We ran optB88-vdW//rev-vdW-DF2 on the reaction H2O* → OH* + H* on Co/Si-terminated CoSi(100) (remark: not checked against measurements) and found that its reaction energy E_rxn, non-interacting separate adsorbates is -0.42 eV.
We ran HSE06-D3(BJ)//r²SCAN+rVV10 on the reaction O-H* + MoCl5 → O-MoCl4* + HCl at a full inhibitor layer of acetic acid (bound by AcOH + OH* → C2H3O2* + H2O; 4.5 per nm²), less one molecule per cell, on m-ZrO2(-111) hydroxylated with 4.5 bridging OH nm⁻² (1.33 nm² periodic slab model) (remark: not checked against measurements) and found that its reaction energy with the products still adsorbed, referenced to the separated reactants is -1.81 eV and its ΔEr for non-interacting reactants going to non-interacting products is -1.42 eV.
We ran r²SCAN+rVV10//rev-vdW-DF2 on the reaction CO* → C* + O* on Al-terminated θ-CuAl2(001) precovered with 10.9 O per nm² (periodic surface cell of 1.46 square nanometres) (remark: not checked against measurements; the surface itself rearranges; the layer rearranges into a higher form than its reference, and a lower one may exist; an adsorbed state may be short-lived; the layer has a lower arrangement that the search missed; may include a further rebuilding of the surface) and found that its reaction energy E_rxn, non-interacting separate adsorbates is -2.99 eV.
When the reaction Pt(MeCp)(CH3)* → Pt(MeCp)* + CH3* on Si-terminated PtSi(011) (axes b < a < c) is calculated with RPBE//rev-vdW-DF2 (remark: this method puts whole depositions too far uphill), the reaction energy E_rxn, non-interacting separate adsorbates is -1.18 eV.
When B–O bond cleavage in adsorbed BO on Rh(111), leaving B* and O* is calculated with RPBE//rev-vdW-DF2 (remark: not checked against measurements), the reaction energy E_rxn, non-interacting separate adsorbates is 1.36 eV.
When the reaction SiH2(g) + H* → SiH3* (insertion in a surface bond) at a surface Si atom on (111) face of silicon capped with hydrogen atoms (1.15 nm² simulation cell) is calculated with HSE06-D3(BJ)//r²SCAN+rVV10 (remark: not checked against measurements; a structure isn't fully relaxed), the reaction energy with the separated reactants as the zero of energy, to the product is -3.06 eV.
When the reaction O-H* + RuO4 → O-RuO3(OH)* on amorphous Ta2O5 with 4.7 OH/nm² (1.27 nm² periodic slab model) is calculated with rev-vdW-DF2//r²SCAN+rVV10 (remark: not checked against measurements; one patch of a glass that a learned potential made; the slab has a lower form), the reaction energy with the products still adsorbed, referenced to the separated reactants is 0.50 eV.
We ran optB88-vdW//rev-vdW-DF2 on the reaction cyclo[CCH2CH(O)CHCHCH]* + O* → cyclo[CCHCH(O)CHCHCH]* + OH* on Mo(110) (remark: not checked against measurements) and found that its reaction energy E_rxn, non-interacting separate adsorbates is 0.88 eV.